First-principles data

La2Pd12Si7 (P-3) was studied in DFT-r2SCAN, where its unscreened plasma energy of free electrons equals 2.50 eV, its least unscreened plasma energy over polarisations equals 2.24 eV, its lowest plasmon equals 16.24 eV, its plasmonic quality −ε1/ε2 at 633 nm equals 0.18, its sunlight absorbed by an opaque piece equals 42 % and its daylight through a 10 nm film equals 30 %. Within DFT-r2SCAN, Mn2Ni9Ga (P4/mmm) is found to have a unscreened plasma energy of free electrons of 4.94 eV, a least unscreened plasma energy over polarisations of 4.79 eV, a lowest plasmon of 12.11 eV, a plasmonic quality −ε1/ε2 at 633 nm of 0.11, a sunlight absorbed by an opaque piece of 36 % and a daylight through a 10 nm film of 17 %. Sc3Cu2Ga7 (R-3m) was studied in DFT-r2SCAN, where its unscreened plasma energy of free electrons equals 3.99 eV, its least unscreened plasma energy over polarisations equals 3.73 eV, its lowest plasmon equals 14.76 eV, its sunlight absorbed by an opaque piece equals 41 %, its daylight through a 10 nm film equals 14 % and its width of hyperbolic range equals 0.00 eV. Within DFT-r2SCAN, ScMgPd2Al2 (P-3m1) is found to have a unscreened plasma energy of free electrons of 5.84 eV, a lowest plasmon of 14.08 eV, a plasmonic quality −ε1/ε2 at 633 nm of 0.88, a sunlight absorbed by an opaque piece of 35 %, a daylight through a 10 nm film of 42 % and a width of hyperbolic range of 0.00 eV. Within DFT-r2SCAN, Ti8Zn2C3N3 (P-3m1) is found to have a unscreened plasma energy of free electrons of 3.04 eV, a least unscreened plasma energy over polarisations of 1.45 eV, a lowest plasmon of 12.60 eV, a sunlight absorbed by an opaque piece of 44 %, a daylight through a 10 nm film of 29 % and a width of hyperbolic range of 0.00 eV. RhAuBi4 (C2/c) was studied in r2SCAN+rVV10, where its unscreened plasma energy of free electrons equals 3.31 eV, its least unscreened plasma energy over polarisations equals 2.92 eV, its lowest plasmon equals 15.41 eV, its sunlight absorbed by an opaque piece equals 40 %, its daylight through a 10 nm film equals 18 % and its width of hyperbolic range equals 0.00 eV. Mg3Cu2 (P-3m1) was studied in DFT-r2SCAN, where its unscreened plasma energy of free electrons equals 7.20 eV, its lowest plasmon equals 11.19 eV, its plasmonic quality −ε1/ε2 at 633 nm equals 0.97, its sunlight absorbed by an opaque piece equals 24 %, its daylight through a 10 nm film equals 29 % and its width of hyperbolic range equals 0.00 eV. CaMgIn2 (Fm-3m) was studied in DFT-r2SCAN, where its unscreened plasma energy of free electrons equals 5.24 eV, its lowest plasmon equals 11.27 eV, its plasmonic quality −ε1/ε2 at 633 nm equals 2.0, its sunlight absorbed by an opaque piece equals 22 %, its daylight through a 10 nm film equals 42 % and its mean interband ε2 from 800 to 2500 nm equals 43. Sc3TiGa12 (P4/mmm) was studied in DFT-r2SCAN, where its unscreened plasma energy of free electrons equals 5.78 eV, its least unscreened plasma energy over polarisations equals 5.63 eV, its lowest plasmon equals 14.76 eV, its plasmonic quality −ε1/ε2 at 633 nm equals 0.08, its sunlight absorbed by an opaque piece equals 33 % and its daylight through a 10 nm film equals 12 %. Within r2SCAN+rVV10, La6As3TeS2 (C2/m) is found to have a unscreened plasma energy of free electrons of 3.78 eV, a least unscreened plasma energy over polarisations of 3.58 eV, a lowest plasmon of 1.45 eV, a width of clear window above plasmon of 0.48 eV, a sunlight absorbed by an opaque piece of 59 % and a daylight through a 10 nm film of 63 %. Within DFT-r2SCAN, In4Ga5Sn (P4/nmm) is found to have a unscreened plasma energy of free electrons of 5.74 eV, a least unscreened plasma energy over polarisations of 5.69 eV, a lowest plasmon of 12.50 eV, a plasmonic quality −ε1/ε2 at 633 nm of 1.3, a sunlight absorbed by an opaque piece of 18 % and a daylight through a 10 nm film of 13 %. Within DFT-r2SCAN, Sc3CoGa3Si2 (P-62m) is found to have a unscreened plasma energy of free electrons of 2.97 eV, a least unscreened plasma energy over polarisations of 2.88 eV, a lowest plasmon of 15.61 eV, a sunlight absorbed by an opaque piece of 49 %, a daylight through a 10 nm film of 20 % and a width of hyperbolic range of 0.00 eV. Within DFT-r2SCAN, Zn4Ga2Al3 (P3m1) is found to have a unscreened plasma energy of free electrons of 9.69 eV, a least unscreened plasma energy over polarisations of 9.56 eV, a lowest plasmon of 13.92 eV, a plasmonic quality −ε1/ε2 at 633 nm of 3.7, a sunlight absorbed by an opaque piece of 7 % and a daylight through a 10 nm film of 10 %. YScNiRu (F-43m) was studied in DFT-r2SCAN, where its unscreened plasma energy of free electrons equals 3.98 eV, its lowest plasmon equals 12.25 eV, its plasmonic quality −ε1/ε2 at 633 nm equals 0.25, its sunlight absorbed by an opaque piece equals 42 %, its daylight through a 10 nm film equals 37 % and its mean interband ε2 from 800 to 2500 nm equals 45. Within DFT-r2SCAN, CuAl2 (copper dialuminide) (I4/mmm) is found to have a unscreened plasma energy of free electrons of 10.28 eV, a least unscreened plasma energy over polarisations of 10.16 eV, a lowest plasmon of 16.35 eV, a plasmonic quality −ε1/ε2 at 633 nm of 1.8, a sunlight absorbed by an opaque piece of 14 % and a daylight through a 10 nm film of 19 %. ScMn2Sn2 (I4/mmm) was studied in DFT-r2SCAN, where its unscreened plasma energy of free electrons equals 3.59 eV, its least unscreened plasma energy over polarisations equals 3.35 eV, its lowest plasmon equals 14.35 eV, its sunlight absorbed by an opaque piece equals 47 %, its daylight through a 10 nm film equals 28 % and its width of hyperbolic range equals 0.00 eV. Within DFT-r2SCAN, Y6Rh5Ga (Immm) is found to have a unscreened plasma energy of free electrons of 4.36 eV, a least unscreened plasma energy over polarisations of 4.05 eV, a lowest plasmon of 11.36 eV, a plasmonic quality −ε1/ε2 at 633 nm of 0.56, a sunlight absorbed by an opaque piece of 40 % and a daylight through a 10 nm film of 47 %. BaPtAl9 (P63/mmc) was studied in DFT-r2SCAN, where its unscreened plasma energy of free electrons equals 3.97 eV, its least unscreened plasma energy over polarisations equals 3.58 eV, its lowest plasmon equals 13.33 eV, its plasmonic quality −ε1/ε2 at 633 nm equals 0.22, its sunlight absorbed by an opaque piece equals 33 % and its daylight through a 10 nm film equals 13 %. Within DFT-r2SCAN, Sr2NiIr3Sn4 (P-4m2) is found to have a unscreened plasma energy of free electrons of 3.66 eV, a least unscreened plasma energy over polarisations of 2.06 eV, a lowest plasmon of 12.83 eV, a plasmonic quality −ε1/ε2 at 633 nm of 0.43, a sunlight absorbed by an opaque piece of 38 % and a daylight through a 10 nm film of 34 %. TaMoC (P4/nmm) was studied in DFT-r2SCAN, where its unscreened plasma energy of free electrons equals 6.08 eV, its least unscreened plasma energy over polarisations equals 5.72 eV, its lowest plasmon equals 12.05 eV, its sunlight absorbed by an opaque piece equals 40 %, its daylight through a 10 nm film equals 19 % and its width of hyperbolic range equals 0.00 eV. Ca2ZnGa (Amm2) was studied in DFT-r2SCAN, where its unscreened plasma energy of free electrons equals 3.86 eV, its least unscreened plasma energy over polarisations equals 2.45 eV, its lowest plasmon equals 11.04 eV, its plasmonic quality −ε1/ε2 at 633 nm equals 0.80, its sunlight absorbed by an opaque piece equals 36 % and its daylight through a 10 nm film equals 42 %. ZrGa3Al2 (Cmmm) was studied in DFT-r2SCAN, where its unscreened plasma energy of free electrons equals 5.61 eV, its least unscreened plasma energy over polarisations equals 4.99 eV, its lowest plasmon equals 15.26 eV, its plasmonic quality −ε1/ε2 at 633 nm equals 0.18, its sunlight absorbed by an opaque piece equals 32 % and its daylight through a 10 nm film equals 14 %. La2Mg2Al15 (R-3m) was studied in DFT-r2SCAN, where its unscreened plasma energy of free electrons equals 4.96 eV, its least unscreened plasma energy over polarisations equals 4.49 eV, its lowest plasmon equals 13.91 eV, its plasmonic quality −ε1/ε2 at 633 nm equals 0.90, its sunlight absorbed by an opaque piece equals 21 % and its daylight through a 10 nm film equals 12 %. SrAu3Sb (Cmcm) was studied in r2SCAN+rVV10, where its unscreened plasma energy of free electrons equals 2.98 eV, its least unscreened plasma energy over polarisations equals 2.87 eV, its lowest plasmon equals 10.94 eV, its plasmonic quality −ε1/ε2 at 633 nm equals 0.51, its sunlight absorbed by an opaque piece equals 39 % and its daylight through a 10 nm film equals 35 %.